compound, space group, system, functional, remark, result
HfRu2Ga, No. 123, -, LDA, -, density of electronic states g(E) within roughly 0.2 eV on either side of the Fermi level 0.551 states/eV per atom; Fermi velocity averaged over the Fermi surface 4.522 10⁵ m/s
In4AlPAs4, No. 44, -, r2SCAN, -, D_calc 5.083 g/cm^3; nearest-neighbor distance averaged over all atoms 2.570 angstrom; unit-cell parameter a 4.218 angstrom; unit cell dimension b 4.230 angstrom; lattice constant c 29.92 angstrom; average distance from the Al site to its 4 nearest neighbors 2.464 angstrom
Z-phase NbCrN, -, -1% uniaxial strain along [001], r2SCAN+SOC, -, density of electronic states g(E) within roughly 0.2 eV on either side of the Fermi level 0.366 states/eV per atom; total energy per atom referenced to zero strain 1.633 meV atom⁻¹; longitudinal stress in uniaxial tension (+) or compression (−) -4.838 GPa
Ga4PAs2Sb, No. 82, "-3% uniaxial strain along [110], other dimensions held", HSE06, -, theoretical electronic band gap 1.12 eV
KNa2CdH5, Immm, -, PBEsol, -, bulk modulus 28 GPa
PdIn, No. 166, -, CHGNet 0.3.0 (machine-learned potential), -, relative energy E_rel (reference: P213 structure) 24.02 meV atom⁻¹
LaZrTaO6, No. 102, -, PBEsol, -, CBM effective mass 1.90 m₀
ZnYGaSe2STe, No. 1, on the lattice of ZnInGaSe2STe, optB88-vdW, -, theoretical minimum direct energy gap 1.728 eV
NbAsS, Immm, "+3% uniaxial strain along [001], other dimensions held", r2SCAN, -, density of electronic states g(E) within roughly 0.2 eV on either side of the Fermi level 0.779 states/eV per atom; total energy per atom referenced to zero strain 10.56 meV atom⁻¹; longitudinal stress in uniaxial tension (+) or compression (−) 6.282 GPa
Sr2PbSiCl2, No. 15, -, LDA, doubtful: it includes the strain energy of another functional's geometry, mixing energy relative to Sr3SiCl2 and Pb3SiCl2 in the Immm structure -162.7 meV atom⁻¹
Ag3CuNi2Sn2, No. 38, -, r2SCAN, -, ΔH_f 0.13 eV atom⁻¹
SrMg2H6, No. 162, -, HISS, -, atomic volume 12.9 Å³/atom